First-principles data

* BaHgO₂ (R-3m, rhombohedral), neutral O-site vacancy, 28-site supercell: DFT (PBE) calculated largest energy gap near the Fermi level 1.994 eV, calculated E_LUMO − E_HOMO 1.994 eV
* Sc₂GaN₃ (10-10) (P-3m1, trigonal), 5.4 Å thick film: DFT (PBEsol) nearest-neighbor distance averaged over all atoms 1.958 Å, film thickness t from the outermost nuclear positions 4.991 Å, smallest interatomic separation 1.852 Å
* D0a NbNi₃ (100), 8.4 Å thick film: optB86b-vdW DOS within ~0.2 eV of EF 0.713 states/eV per atom
* Rb2Bi3 (Fmmm), neutral Rb vacancy (8-fold site), 30-atom cell: DFT-LDA DOS within ~0.4 eV of EF 0.452 states/eV per atom
* ZrSiS (100) (P4/nmm, tetragonal), 3.5 Å thick film: r2SCAN meta-GGA nearest-neighbor distance averaged over all atoms 2.436 Å, film thickness t from the outermost nuclear positions 3.049 Å, smallest interatomic separation 2.300 Å
* B1 TiC (001), 6.4 Å thick film: DFT (PBEsol) DOS within ~0.2 eV of EF 0.194 states/eV per atom
* SnGeSi₆ (P-42m, tetragonal), neutral Ge-site vacancy, 32-site supercell: LAK calculated largest energy gap near the Fermi level 0.219 eV, calculated E_LUMO − E_HOMO 0.219 eV
* Ge₅Si (11-20) (P3m1, trigonal), H-passivated thin film, t = 8.1 Å: HSE06 hybrid DFT calculated bandgap 1.7 eV